Computed values

VInO$_{4}$-III was studied in PET-OMAD-S (machine-learned potential), where its isotropic shear modulus μ (Hill approximation) equals 41.51 GPa, its aggregate Young's modulus Y (VRH) equals 106.5 GPa, its ν$_{H}$ equals 0.282, its speed of sound (longitudinal, polycrystalline) equals 5.414 km/s, its shear sound speed (polycrystalline) equals 2.981 km/s and its elastic Debye temperature θ$_{D}$ equals 414.3 K.
Within LDA, SnGe4Pb (P3m1) is found to have a density of states within about 0.2 eV of the Fermi energy of 0.132 states/eV per atom.
Within LAK, PdIrBaO$_{6}$ (P312, No. 149) (-2.4% (0001) biaxial strain, out-of-plane dimension fixed) is found to have a magnetization M of 0.33 Bohr magnetons per atom.
Ti2Pt (I4/mmm) was studied in HISS+SOC, where its lowest zone-centre optic mode frequency (negative when imaginary) equals 149.1 cm⁻¹.
Within HISS, TiSrO$_{3}$ (P2$_{1}$/m, No. 11) (+1.5% axial strain in the [001] direction) is found to have a computed minimum direct band gap of 6.748 eV. In the lab, unstrained TiSrO3 (cubic perovskite) shows a smallest direct gap of 3.75 eV (298 K, Gamma-Gamma).
Within PBEsol, MoRuHg (I4mm) (on the lattice of MoRuAu) is found to have a density of states within about 0.2 eV of the Fermi energy of 0.626 states/eV per atom and a mean Fermi velocity ⟨v$_{F}$⟩ of 3.238 10⁵ m/s.
Ag2MgHgF6 (R-3) was studied in HSE06 (remark: doubtful: it includes the strain energy of another functional's geometry), where its formation energy from the elements equals -1.97 eV atom⁻¹.
Within r²SCAN+D3(BJ), PtZrHfS$_{6}$ (P3m1, No. 156) ((0001) in-plane biaxial strain of +1.5%) is found to have an average volume per atom of 21.6 A^3/atom.
Within MS-PBEl, TiNbGe (I4/mmm, No. 139) is found to have an average volume per atom of 16.4 A^3/atom.
Within HSE06, Pt$_{2}$Sc$_{3}$ (P$\bar{3}$m1, No. 164) (remark: doubtful: it includes the strain energy of another functional's geometry) is found to have a formation energy from the elements of -1.23 eV atom⁻¹.
Rh$_{2}$CuYC (P4/mmm, No. 123) was studied in r2SCAN, where its formation energy from the elements equals -0.27 eV atom⁻¹.
Within r2SCAN, MgZnCl2 (C2/m) (remark: doubtful: it relaxed to a cell whose proportions differ from the given one's by over 8%) is found to have an average volume per atom of 26.6 A^3/atom.
Mo3S5Se (Cm) was studied in HSE06, where its density of states within about 0.2 eV of the Fermi energy equals 0.283 states/eV per atom.
Within SevenNet-0 (machine-learned potential), Zr2MoB6 (P6/mmm) is found to have a lowest zone-centre optic mode frequency (negative when imaginary) of 155.3 cm⁻¹.
W$_{2}$N (P6$_{3}$/mmc, No. 194) ((10$\bar{1}$0) in-plane biaxial strain of +4.5%) was studied in BEEF-vdW, where its lowest zone-centre optic mode frequency (negative when imaginary) equals 45.14 cm⁻¹.
Within DD-r²SCANH, Ba2Se3 (Cmc21) is found to have a computed bandgap of 2.46 eV.